Ti4CuAg intermetallic in P4/mmm, No. 123
functional: r2SCAN meta-GGA
Drude plasma frequency: 3.04 eV
Fermi-surface rms average of vF: 3.16 ×10⁵ m/s
product of resistivity and mean free path: 18.3 ×10⁻¹⁶ Ω m²
lowest free-carrier plasma energy: 2.71 eV
maximum plasma frequency: 3.19 eV
ρλ along the most favorable axis: 16.2 ×10⁻¹⁶ Ω m²

ordered Cu2In0.5Ga0.5 in F-43m, No. 216
functional: r2SCAN meta-GGA
Ga 4s electron count per atom (filled states): 1.3
occupied Ga 4s band center relative to the Fermi level: -6.03 eV
Ga 4p electron count per atom (filled states): 2.4
occupied Ga 4p band center relative to the Fermi level: -3.89 eV

Pb3(BO3)2 in C2/m, No. 12
functional: r²SCAN+rVV10 shifted to the HSE06 gap
direct-transition absorption onset at α = 1 × 10⁴ cm⁻¹: 3.95 eV
computed absorption edge offset above Eg: 0.20 eV
direct-transition absorption onset at α = 10 × 10⁴ cm⁻¹: 4.34 eV
direct absorption coefficient at 589 nm: 0.00 per μm
limiting efficiency of a 0.5-micrometre-thick solar cell based on the direct absorption spectrum: 0.0 %

Er2H2I3Cl in P3m1, No. 156
functional: r²SCAN+rVV10
electron effective mass in the ab plane: 1.3 m₀
me*[001]: 0.81 m₀

α-SrGe(PO4)2
functional: r2SCAN meta-GGA
second-order elastic constant C44: 75.7 GPa
second-order elastic constant C55: 45.1 GPa
second-order elastic constant C66: 57.0 GPa
second-order elastic constant C15: 17.2 GPa
second-order elastic constant C25: -1.3 GPa
second-order elastic constant C35: 5.2 GPa

Mg4MoRh5 intermetallic in P4/mmm, No. 123
functional: r2SCAN meta-GGA
spectral reflectance R(λ) at 450 nm: 53 %
spectral reflectance R(λ) at 550 nm: 58 %
spectral reflectance R(λ) at 633 nm: 59 %
spectral reflectance R(λ) at 650 nm: 59 %

CsPmSiO4 in P2_1/m, No. 11
functional: r2SCAN meta-GGA
electron effective mass along [010]: 0.47 m₀
electron effective mass at 19° from the a axis: 0.56 m₀
effective electron mass at 19° to the ab-plane normal: 0.63 m₀

strontium zinc germanide (Sr2ZnGe3) in Fmmm, No. 69
functional: r2SCAN meta-GGA
average atomic basin volume of strontium from Bader analysis: 20.2 Å3
average atomic basin volume of zinc from Bader analysis: 21.1 Å3
average atomic basin volume of germanium from Bader analysis: 28.6 Å3